{"compound": "amorphous In-Ga-Zn-O (In:Ga:Zn = 3:1:2)", "system": "In atom (neighbours O at 2.10, 2.12, 2.17 and 2.33 Å; H at 1.85 Å; nearest metal In at 3.04 Å; 1.85 Å from the defect) at an O vacancy holding one H (charge +1; as H on metal; the missing O was bonded to 1 In and 3 Zn; nearest metals Zn at 2.0 Å, In at 2.1 Å, Zn at 2.4 Å, Zn at 2.5 Å and Zn at 3.4 Å)", "method": "r2SCAN meta-GGA", "remark": "not checked against measurements; a learned potential made the glass; without the cell's charged background, about 0.2 eV higher per unit of positive charge; with the core hole its sign may differ", "initial-state contribution to the In 1s binding energy shift from the average over In atoms in the defect-free film [eV]": 0.37, "initial-state chemical shift of the In 1s XPS binding energy from the same atom's defect-free value [eV]": 0.37}
{"compound": "monoclinic HfO2", "system": "copper-on-hafnium substitution, charge +1, spin 1, about C1 symmetry, nucleus: Hf with 7 O at 2.03 to 2.32 Å, 2.32 Å from the atom with the most spin", "method": "DD-PBE0 on HSE06 geometries", "remark": "a lower, rearranged state exists; the ground state is unsure", "net spin within the atom's Voronoi cell [electrons]": -0.015}
{"compound": "CH3CCH(ads) → CH3CC(ads) + H(ads) on the Ru(10-11) surface", "method": "harmonic transition-state theory on optB88-vdW//rev-vdW-DF2", "remark": "the same calculation in rev-vdW-DF2 missed its lab check on barriers", "log₁₀ of the forward rate constant k_f (s⁻¹) at 200 °C": 9.0, "log₁₀ of the forward rate constant k_f (s⁻¹) at 300 °C": 9.7, "log₁₀ of the forward rate constant k_f (s⁻¹) at 400 °C": 10.3, "log₁₀(k_−1/s⁻¹), reverse step, per site with θ = 1 for each reacting adsorbate, T = 300 °C": 5.8, "log10 of the reaction probability per incident gas molecule at 300 °C": 0.0}
{"compound": "amorphous In-Ga-Zn-O (In:Ga:Zn = 3:2:1)", "system": "O atom (bonded to 1 In and 2 Ga; 3.30 Å from the defect) at an O vacancy (charge 0; the missing O was bonded to 2 In, 1 Ga and 1 Zn; nearest metals Zn at 1.7 Å, Ga at 1.7 Å, In at 2.6 Å, In at 3.0 Å and In at 3.7 Å)", "method": "HSE06 on r2SCAN geometries", "remark": "such values missed their lab check; a learned potential made the glass", "¹⁷O quadrupole coupling C_Q (eQV_zz/h) [MHz]": -4.29}
{"compound": "glassy InGaZnO4", "system": "O atom (bonded to 1 In, 1 Ga and 1 Zn; 3.65 Å from the defect) at an O vacancy (charge 0; the missing O was bonded to 1 In, 1 Ga and 2 Zn; nearest metals Ga at 1.7 Å, Zn at 1.8 Å, Zn at 2.3 Å, In at 2.4 Å and Zn at 3.2 Å)", "method": "HSE06 on r2SCAN geometries", "remark": "such values missed their lab check; a learned potential made the glass; the sign means little, as η is near 1", "¹⁷O quadrupole coupling C_Q (eQV_zz/h) [MHz]": 4.80}
{"compound": "perovskite SrTiO3 with 1 Y for Ti and 1 interstitial H in 8 formula units", "system": "lowest arrangement found, stress-free, space group P1, pseudocubic axes a ≤ b ≤ c", "method": "DFT (PBEsol)", "remark": "the same calculation in r2SCAN+rVV10 missed its lab check; the cell is polar, so this may be a frozen ferroelectric's response; omits the quantum motion that keeps real SrTiO3 non-polar", "soft phonon frequency for polarization along a [cm-1]": 197, "soft-mode wavenumber along b [cm-1]": 127, "soft-mode wavenumber along c [cm-1]": 53, "soft-mode fraction of the ionic dielectric constant along a": 0.18, "soft-mode dielectric strength normalised to the sum over all polar phonons (E ∥ b)": 0.13, "ratio of the soft-mode dielectric strength to the ionic permittivity along c": 0.20}
{"compound": "the reaction Al(Me-amd)(C2H5)2* → Al(C2H5)2* + Me-amd* on Al/Rh-terminated RhAl(110)", "system": "Me-amd: N,N'-dimethylacetamidinate", "method": "harmonic transition-state theory on optB88-vdW//rev-vdW-DF2", "remark": "the same calculation in rev-vdW-DF2 missed its lab check on barriers; only an estimate, as no saddle converged", "log₁₀ of the forward rate constant k_f (s⁻¹) at 200 °C": 11.1, "log₁₀ of the forward rate constant k_f (s⁻¹) at 300 °C": 11.3, "log₁₀ of the forward rate constant k_f (s⁻¹) at 400 °C": 11.6, "log₁₀(k_−1/s⁻¹), reverse step, per site with θ = 1 for each reacting adsorbate, T = 300 °C": 12.3, "log10 of the reaction probability per incident gas molecule at 300 °C": 0.0}
{"compound": "CaF2", "space_group": "Fm-3m", "system": "O on F's site next to a vacancy of Ca, in its lowest form at each charge", "method": "HSE06 hybrid DFT", "remark": "the supercell may bias an open shell's anisotropy; not checked against measurements", "change in charged-state formation energy at E_F = VBM, q = -2, hydrostatic ΔV/V = -1.5% [meV]": 156, "change in charged-state formation energy at E_F = VBM, q = -2, hydrostatic ΔV/V = +1.5% [meV]": -163, "change in defect formation energy at -2% biaxial strain in the (001) plane, most favorable orientation, charge state -2, Fermi level at the VBM [meV]": 151, "change in defect formation energy at +2% biaxial strain in the (001) plane, most favorable orientation, charge state -2, Fermi level at the VBM [meV]": -585, "formation enthalpy change of the defect in charge state -2 with uniaxial loading along [110] to -1% strain, preferred orientation, Fermi energy at the valence-band edge [meV]": 22, "formation enthalpy change of the defect in charge state -2 with uniaxial loading along [110] to +1% strain, preferred orientation, Fermi energy at the valence-band edge [meV]": -74}